First-principles data

Al4SrBaS4Se4 [C222], at 4 GPa / BEEF-vdW / calculated energy gap 3.47 eV